First-principles data

Task: estimate the vdW-DF3-opt2 result for Ge_As in Sc4AsS2 (P21/m, No. 11) (substituted fraction x = 1/4) (remark: doubtful: it includes the strain energy of another functional's geometry).
Answer: substitution energy E_sub 0.8 eV

Q: What does DFT-PBEsol give for Au_Ag in AgCu2PS4 (Pmn21, No. 31) (substituted fraction x = 1/4)?
A: The substitution energy E_sub is 0.6 eV.

Q: What does DFT (LDA) give for Y_Au in body-centered cubic gold (substituted fraction x = 1/32) (remark: doubtful: it includes the strain energy of another functional's geometry)?
A: The substitution energy E_sub is -2.6 eV.

Task: estimate the DFT-HSE06 result for In_Ta in CuAl2-type Ta2Ni (I4/mcm, No. 140) (substituted fraction x = 1/16).
Answer: substitution energy E_sub 0.7 eV

Q: What does BLYP give for Ga_Al in ZrNiCuAl (F-43m, No. 216) (substituted fraction x = 1/8) (remark: doubtful: it includes the strain energy of another functional's geometry)?
A: The substitution energy E_sub is 0.6 eV.

Q: What does DFT-PBEsol give for Rh_Ru in Mg2RuH4 (Cmcm, No. 63) (substituted fraction x = 1/8)?
A: The substitution energy E_sub is 0.2 eV.

Q: What does r²SCAN+rVV10 give for Bi substituting for Te (next to 3 Cd and 1 Zn) in CdZn4Se2Te3 (Cm) (1 in 9) (remark: doubtful: it includes the strain energy of another functional's geometry)?
A: The substitution energy E_sub is 1.9 eV.

Task: estimate the DFT-HSE06 result for As_Se (next to 1 Nb and 2 Zr) in a sheet of Zr2NbSe6 (substituted fraction x = 1/18) (remark: doubtful: it includes the strain energy of another functional's geometry).
Answer: substitution energy E_sub 1.3 eV